DFT results

crystal  symmetry  case  theory  remark  result
HgPuO2(TeO3)2  No. 12  -  r2SCAN+rVV10  -  layer electron affinity 3.91 eV; layer thickness between outermost nuclei 4.76 Å; layer spacing in the crystal 5.84 Å; shortest contact between layers 2.95 Å
HfO2  Pca21  Mg on Hf's site next to Mg on Hf's site  PBE0  Mg_Hf–Mg_Hf(-4) may not be converged  transition level above valence band (-2/-4) 2.40 eV
double perovskite Ba2NiMoO6  Fm-3m  O migration by the interstitial mechanism, path: the easiest that leads in all three directions  r2SCAN+U on a learned potential's paths  -  migration barrier in all three directions 1.11 eV
SrAs3  C2/m  neutral Sr vacancy, Sr-rich  r2SCAN+rVV10  -  defect formation energy 3.89 eV
Mg3Si6P8  No. 212  Si-site vacancy  r2SCAN with HSE06 band edges  further charges may be stable  zero phonon line (hole capture at charge -2) 1.81 eV; relaxation energy (hole capture at charge -2) 0.40 eV; emission peak if radiative (hole capture at charge -2) 1.40 eV; emission width at 300 K (hole capture at charge -2) 0.36 eV
Mg2TeSe  No. 8  interstitial Te  r2SCAN+rVV10 with HSE06 band edges  -  unpaired electrons (charge +2) 0.00; unpaired electrons (charge 0) 0.00; unpaired electrons (charge -1) 1
ZrTiInN  No. 164  (0001) surface, In termination above Zr  r2SCAN meta-GGA  -  work function 3.98 eV
zinc-blende magnesium selenide  -  substitutional Co impurity at the Mg site, at the allowed chemical potentials that minimize its formation energy  r2SCAN+rVV10 with HSE06 band edges  further charges may be stable  formation energy with Fermi level in mid gap 0.34 eV
WO3 (tungstia)  No. 14  Ru in an interstitial position  DD-RSH-CAM  -  transition level above valence band (+4/+3) 2.41 eV; transition level below conduction band (+4/+3) 1.56 eV
Sr2GaSiP  No. 11  Si antisite on the P site, at the allowed chemical potentials that minimize its formation energy  r2SCAN+rVV10 with HSE06 band edges  further charges may be stable  formation energy with Fermi level at valence band top (charge +1) 0.82 eV; formation energy with Fermi level at valence band top (charge 0) 1.03 eV; formation energy with Fermi level at valence band top (charge -1) 1.50 eV
pseudobrookite-type magnesium dititanate  -  Mg vacancy migration, ion charge: 2, path: the easiest  HSE06 on a learned potential's paths  -  migration barrier 1.06 eV
K4CdCl6 (tetrapotassium cadmium hexachloride)  No. 167  (11-20) surface, 2 K termination above 2 Cl, from the bulk band edges  r2SCAN+rVV10  -  electron affinity 1.56 eV
Tm6UO12  No. 148  interstitial Tm  DD-RSH-CAM  4f levels left out  transition level above valence band (+3/+2) 2.32 eV; transition level below conduction band (+3/+2) 2.98 eV
β-gallium sesquioxide  -  complex formed by a substitutional In impurity at the Ga site and Li in an interstitial position  HSE06 hybrid DFT  shallow levels aren't counted  only stable charge 1 e
Ag8GeS6  Pna21  P on S's site, site 4a at 0.12 0.27 -0.01, in the growth that favours it most  r2SCAN with HSE06 band edges  -  formation energy with Fermi level in mid gap 0.95 eV
HfZr3O8  No. 1  interstitial Hf  HSE06 hybrid DFT  further charges may be stable  transition level above valence band (+4/+3) 3.84 eV; transition level below conduction band (+4/+3) 1.72 eV; transition level above valence band (+3/+2) 3.86 eV; transition level below conduction band (+3/+2) 1.70 eV; transition level above valence band (+2/+1) 4.10 eV; transition level below conduction band (+2/+1) 1.46 eV